{"formula": "La7PCl12", "sg": "R-3", "xc": "r²SCAN+rVV10", "electrons per atom (filled shells, Cl 3p)": 5.4, "band centre from the valence band top (filled shells, Cl 3p) [eV]": -5.69}
{"formula": "CaCe2PN5", "sg": "I4/mcm", "xc": "r2SCAN meta-GGA", "electrons per atom (filled shells, N 2p)": 4.1, "band centre from the valence band top (filled shells, N 2p) [eV]": -2.80}
{"formula": "MgFeTeO6", "sg": "P312", "xc": "r²SCAN+U", "electrons per atom (filled shells, O 2p)": 5.0, "band centre from the valence band top (filled shells, O 2p) [eV]": -2.88}
{"formula": "Ba4Cr2WMoO12", "sg": "R-3m", "xc": "r²SCAN+U", "electrons per atom (filled shells, Mo 4d)": 3.8, "band centre from the valence band top (filled shells, Mo 4d) [eV]": -4.04, "electrons per atom (filled shells, O 2p)": 5.0, "band centre from the valence band top (filled shells, O 2p) [eV]": -3.96}
{"formula": "Pd8PtGe2", "sg": "C2/m", "xc": "r2SCAN meta-GGA", "electrons per atom (filled shells, Ge 4p)": 2.6, "band centre from the Fermi level (filled shells, Ge 4p) [eV]": -4.50}
{"formula": "BaNi2P2", "sg": "Fddd", "xc": "r2SCAN meta-GGA", "electrons per atom (filled shells, Ba 5p)": 6.0, "band centre from the Fermi level (filled shells, Ba 5p) [eV]": -13.29, "electrons per atom (filled shells, Ni 3d)": 8.9, "band centre from the Fermi level (filled shells, Ni 3d) [eV]": -2.43, "electrons per atom (filled shells, P 3p)": 4.1, "band centre from the Fermi level (filled shells, P 3p) [eV]": -3.87}
{"formula": "Ag4Au8Sb", "sg": "Pmm2", "xc": "r2SCAN meta-GGA", "electrons per atom (filled shells, Ag 4d)": 9.9, "band centre from the Fermi level (filled shells, Ag 4d) [eV]": -4.55, "electrons per atom (filled shells, Au 5d)": 9.8, "band centre from the Fermi level (filled shells, Au 5d) [eV]": -4.23, "electrons per atom (filled shells, Sb 5s)": 1.8, "band centre from the Fermi level (filled shells, Sb 5s) [eV]": -9.37}
{"formula": "BaAcAg4", "sg": "P6/mmm", "xc": "r2SCAN meta-GGA", "electrons per atom (filled shells, Ag 4d)": 9.8, "band centre from the Fermi level (filled shells, Ag 4d) [eV]": -5.07}
{"formula": "Ag3InZrTe4", "sg": "P-43m", "xc": "r²SCAN+rVV10", "electrons per atom (filled shells, Ag 4d)": 9.9, "band centre from the valence band top (filled shells, Ag 4d) [eV]": -3.89, "electrons per atom (filled shells, In 5s)": 1.8, "band centre from the valence band top (filled shells, In 5s) [eV]": -3.16, "electrons per atom (filled shells, In 5p)": 1.2, "electrons per atom (filled shells, Zr 4d)": 3.1}
{"formula": "PbZr(PO4)2", "sg": "C2/m", "xc": "r2SCAN meta-GGA", "electrons per atom (filled shells, Pb 6s)": 2.0, "band centre from the valence band top (filled shells, Pb 6s) [eV]": -4.92, "electrons per atom (filled shells, Pb 6p)": 0.7, "band centre from the valence band top (filled shells, Pb 6p) [eV]": -3.22, "electrons per atom (filled shells, Zr 4d)": 1.7, "band centre from the valence band top (filled shells, Zr 4d) [eV]": -4.10}
{"formula": "chalcopyrite MgGeAs2", "xc": "r2SCAN meta-GGA", "electrons per atom (filled shells, Ge 4s)": 1.3, "band centre from the valence band top (filled shells, Ge 4s) [eV]": -9.29, "electrons per atom (filled shells, Ge 4p)": 2.4, "electrons per atom (filled shells, As 4s)": 1.7, "band centre from the valence band top (filled shells, As 4s) [eV]": -10.50, "electrons per atom (filled shells, As 4p)": 4.0}
{"formula": "CsLaGe2O6", "sg": "C2/c", "xc": "r2SCAN meta-GGA", "electrons per atom (filled shells, Cs 5p)": 5.9, "band centre from the valence band top (filled shells, Cs 5p) [eV]": -5.98, "electrons per atom (filled shells, La 5d)": 1.1, "band centre from the valence band top (filled shells, La 5d) [eV]": -2.35, "electrons per atom (filled shells, La 4f)": 0.2, "band centre from the valence band top (filled shells, La 4f) [eV]": -1.25}
{"formula": "CaZnGeO4", "sg": "Cmcm", "xc": "r2SCAN meta-GGA", "electrons per atom (filled shells, O 2p)": 5.2, "band centre from the valence band top (filled shells, O 2p) [eV]": -2.13}
{"formula": "Na2Sn3I8", "sg": "C2/m", "xc": "r²SCAN+rVV10", "electrons per atom (filled shells, Sn 5s)": 2.0, "band centre from the valence band top (filled shells, Sn 5s) [eV]": -5.35, "electrons per atom (filled shells, Sn 5p)": 1.7, "electrons per atom (filled shells, I 5p)": 5.4, "band centre from the valence band top (filled shells, I 5p) [eV]": -1.97}
{"formula": "Tl3La2YSe6", "sg": "C2/m", "xc": "r²SCAN+rVV10", "electrons per atom (filled shells, Tl 6s)": 1.9, "band centre from the valence band top (filled shells, Tl 6s) [eV]": -4.66, "electrons per atom (filled shells, Tl 6p)": 0.9, "electrons per atom (filled shells, La 5d)": 1.8, "electrons per atom (filled shells, La 4f)": 0.2, "band centre from the valence band top (filled shells, La 4f) [eV]": -1.64}
{"formula": "PbYInBr6", "sg": "P-31c", "xc": "r²SCAN+rVV10", "electrons per atom (filled shells, In 5p)": 0.8, "electrons per atom (filled shells, Br 4p)": 5.4, "band centre from the valence band top (filled shells, Br 4p) [eV]": -2.41}
{"formula": "Na14Al4O13", "sg": "P21/c", "xc": "r2SCAN meta-GGA", "electrons per atom (filled shells, Al 3p)": 0.8, "band centre from the valence band top (filled shells, Al 3p) [eV]": -2.47, "electrons per atom (filled shells, O 2p)": 5.3, "band centre from the valence band top (filled shells, O 2p) [eV]": -1.39}
{"formula": "LaAg3F6", "sg": "P21/c", "xc": "r2SCAN meta-GGA", "electrons per atom (filled shells, F 2p)": 5.6, "band centre from the valence band top (filled shells, F 2p) [eV]": -3.29}
{"formula": "MgMn3Pd4", "sg": "Fmmm", "xc": "r2SCAN meta-GGA", "electrons per atom (filled shells, Mn 3d)": 5.4, "band centre from the Fermi level (filled shells, Mn 3d) [eV]": -3.80, "electrons per atom (filled shells, Pd 4d)": 9.5, "band centre from the Fermi level (filled shells, Pd 4d) [eV]": -3.70}
{"formula": "Mo2TeSeS2", "sg": "P3m1", "xc": "r²SCAN+rVV10", "electrons per atom (filled shells, Mo 4d)": 5.2, "band centre from the Fermi level (filled shells, Mo 4d) [eV]": -3.58, "electrons per atom (filled shells, Te 5s)": 1.8, "band centre from the Fermi level (filled shells, Te 5s) [eV]": -11.62, "electrons per atom (filled shells, Te 5p)": 4.0, "band centre from the Fermi level (filled shells, Te 5p) [eV]": -3.59}
{"formula": "LaScAgIn", "sg": "F-43m", "xc": "r2SCAN meta-GGA", "electrons per atom (filled shells, Ag 4d)": 9.8, "band centre from the Fermi level (filled shells, Ag 4d) [eV]": -4.98, "electrons per atom (filled shells, In 5s)": 1.2, "band centre from the Fermi level (filled shells, In 5s) [eV]": -5.56, "electrons per atom (filled shells, In 5p)": 2.6, "band centre from the Fermi level (filled shells, In 5p) [eV]": -1.63}
{"formula": "ThPuS4", "sg": "P4/mmm", "xc": "r2SCAN meta-GGA", "electrons per atom (filled shells, Th 6d)": 2.1, "electrons per atom (filled shells, Th 5f)": 0.7, "band centre from the valence band top (filled shells, Th 5f) [eV]": -1.50, "electrons per atom (filled shells, Pu 6d)": 2.2, "electrons per atom (filled shells, Pu 5f)": 5.1, "band centre from the valence band top (filled shells, Pu 5f) [eV]": -1.30}
{"formula": "Y2Cu2O5", "sg": "C2/m", "xc": "r²SCAN+U", "electrons per atom (filled shells, Y 4d)": 1.2, "band centre from the valence band top (filled shells, Y 4d) [eV]": -3.23, "electrons per atom (filled shells, Cu 3d)": 9.2, "band centre from the valence band top (filled shells, Cu 3d) [eV]": -3.83, "electrons per atom (filled shells, O 2p)": 5.0, "band centre from the valence band top (filled shells, O 2p) [eV]": -2.69}
{"formula": "NaMn2AsO6", "sg": "R3", "xc": "r²SCAN+U", "electrons per atom (filled shells, Mn 3d)": 5.0, "band centre from the valence band top (filled shells, Mn 3d) [eV]": -3.60, "electrons per atom (filled shells, As 4s)": 0.7, "band centre from the valence band top (filled shells, As 4s) [eV]": -10.20, "electrons per atom (filled shells, As 4p)": 1.1, "band centre from the valence band top (filled shells, As 4p) [eV]": -6.42}